Computed values

Task: estimate the HSE06@PBE result for a (100)-oriented surface of GeSi$_{4}$ (space group C2/m, No. 12) (film thickness: 11.3 Å, termination: H).
Answer: electron affinity (EA) 3.4 eV

Q: What does PBEsol give for a (100)-oriented surface of As$_{3}$In$_{5}$Sb$_{2}$ (space group I$\bar{4}$m2, No. 119) (4.4 Å thick film)?
A: The electron affinity (EA) is 3.8 eV.

Q: What does MS2 give for a 2D sheet of Ga$_{2}$SeTe (remark: doubtful)?
A: The electron affinity (EA) is 4.1 eV.

In the lab, O2Zr (phase not stated) shows an electron affinity of 2.4 eV.
Task: estimate the LDA result for a (100)-oriented surface of polar orthorhombic O$_{2}$Zr (10.4 Å thick film).
Answer: electron affinity (EA) 4.2 eV

Q: What does r2SCAN+D3(BJ) give for a 2D sheet of GaTe (space group R3m, No. 160) (1 layer thick)?
A: The electron affinity (EA) is 3.7 eV.

Task: estimate the PBEsol result for a 2D sheet of MoSTe (remark: doubtful).
Answer: electron affinity (EA) 4.8 eV

Task: estimate the AM05 result for a substitutional As impurity at the S site (AsS) in a sheet of GaS (doped with 12.5% arsenic, biaxially strained in-plane by +1.2%) (remark: doubtful).
Answer: electron affinity (EA) 5.4 eV

Q: What does LDA give for a 2D sheet of O$_{3}$PdSe (space group P2$_{1}$/m, No. 11) (1 layer thick)?
A: The electron affinity (EA) is 4.4 eV.